r2SCAN+rVV10 run on Ni_W–H_ad complex in free-standing monolayer 2H-WSe2 (remark: not checked against measurements) finished: E_bind for neutral pair from neutral constituents (> 0 is attractive) = 2.13 eV
r2SCAN+rVV10 run on C_Te–V_Te complex with both defects in the same Te plane of free-standing monolayer 2H-MoTe2 (remark: not checked against measurements) finished: E_bind for neutral pair from neutral constituents (> 0 is attractive) = 0.04 eV